Calculated properties

Calculations on Au6In2Ag (space group C2/m) with r2SCAN meta-GGA yield a mean distance from the Ag site to its 10 nearest neighbours of 2.925 Å.
Calculations on Ag4Ge (space group P4/nbm) with r2SCAN meta-GGA (remark: doubtful: two programs disagree under PBEsol) yield a mean distance from the Ag site to its 10 nearest neighbours of 2.913 Å.